Calculated properties

The Sc(Hf)–Si(Hf) complex in monoclinic HfO2 (charge state -1) was studied in DFT-r2SCAN, where its net atomic charge from Bader analysis for one O atom 3.1 Å from the center of the defect equals -1.30 e, its net atomic charge from Bader analysis for one O atom 3.3 Å from the center of the defect equals -1.36 e, its net atomic charge from Bader analysis for one O atom 3.6 Å from the center of the defect equals -1.31 e, its net atomic charge from Bader analysis for one O atom 3.7 Å from the center of the defect equals -1.35 e, its net atomic charge from Bader analysis for one Hf atom 3.7 Å from the center of the defect equals 2.63 e and its net atomic charge from Bader analysis for one O atom 3.9 Å from the center of the defect equals -1.29 e.

An O atom (in C4H9O2Sb; bonded to C and Sb; accepting an H bond from O; one of 2 alike) of the adsorbed product of the step O-Sb(OEt)2* + H → O-Sb(OEt)(OCHMe)* + H2 (earlier: Sb(OEt)3 binds at O-H and loses OEt as EtOH) on SiO2(101) (α-cristobalite, single SiOH: 4.9 nm⁻²) (coverage 0.61 × 10¹⁴ cm⁻²) was studied in r²SCAN on r²SCAN+rVV10 geometries (remark: the product may have lower forms; less sure, as electrons probably drifted into a level that the hole pulls down), where its Bader charge of O with the core hole (hole charge included) equals -0.71 e and its increase in the adsorbate's Bader electron population with the core hole (an overestimate of the charge transfer) equals 0.14.

Hf on Al's site next to Hf on Al's site in α-Al2O3 in R-3c (charge -2, atom: O with 2 Al at 1.72 to 1.84 Å and 2 Hf at 2.02 Å, 2.0 Å from the defect) was studied in DFT-r2SCAN, where its net Bader charge on O in the ground state equals -1.51 e and its change in O Bader charge relative to the perfect crystal equals 0.16 e.

Within DFT-r2SCAN, the F(O)–H(i) complex in hexagonal GeO2 (charge 0, atom: O with 2 Ge at 1.76 to 1.79 Å, 2.6 Å from the defect) is found to have a net Bader charge on O in the ground state of -1.25 e and a change in O Bader charge relative to the perfect crystal of 0.01 e.

Within DFT-r2SCAN, the La(Zr)–H(i) complex in ordered Hf0.5Zr0.5O2 in Pc (0 charge state, polar o-phase, Hf and Zr ordered on alternate (001) planes) is found to have a net atomic charge from Bader analysis for one O atom 2.9 Å from the center of the defect of -1.35 e, a net atomic charge from Bader analysis for one Zr atom 3.0 Å from the center of the defect of 2.66 e, a net atomic charge from Bader analysis for one O atom 3.1 Å from the center of the defect of -1.33 e, a net atomic charge from Bader analysis for one O atom 3.2 Å from the center of the defect of -1.35 e, a mean QTAIM charge q(O) of 2 atoms 3.5 Å from the centre of the defect of -1.33 e and a net atomic charge from Bader analysis for one O atom 3.6 Å from the center of the defect of -1.33 e.

Within r²SCAN on r²SCAN+rVV10 geometries, a surface O atom (bonded to Pt, and to Ru of the adsorbate; 0.9 Å above the adsorbate-free surface's top heavy atom) beside the adsorbed product of the step RuCp2 → Ru(C5H5)* + C5H5* on Pt(111), with a quarter layer of O in fcc hollows (2×2) (coverage 0.94 per nm²) (remark: the program warned about the relaxation's electronic state; the product may have lower forms) is found to have a net Bader charge of the oxygen atom in the ground state of -0.72 e and a Bader charge of O with the core hole (hole charge included) of -0.58 e.

The In(Ga)–V(Ga) complex in monoclinic Ga2O3 (charge -3, on the Ga site with 4 O at 1.84 to 1.87 Å, the Ga site with 4 O at 1.84 to 1.87 Å, the Ga site with 4 O at 1.84 to 1.87 Å and the Ga site with 6 O at 1.94 to 2.08 Å, atom: O with 3 Ga at 1.98 to 2.02 Å and 1 In at 2.11 Å, 1.9 Å from the defect) was studied in DFT-r2SCAN, where its net Bader charge on O in the ground state equals -1.32 e and its change in O Bader charge relative to the perfect crystal equals -0.01 e.

A surface O atom (bonded to 4 La; 3.1 Å below the adsorbate-free surface's top heavy atom) beside intact adsorbed HCOOH on hydroxylated h-La2O3(0001) with 10.0 OH nm⁻² (coverage 0.83 × 10¹⁴ cm⁻²) was studied in r²SCAN on r²SCAN+rVV10 geometries (remark: one of several forms of this termination; the surface is metastable, as it has a lower form; at best metastable, as a reacted form is lower; a bond of the surface opens; a little less sure, as it converged slowly), where its Bader charge of O with the core hole (hole charge included) equals -0.85 e.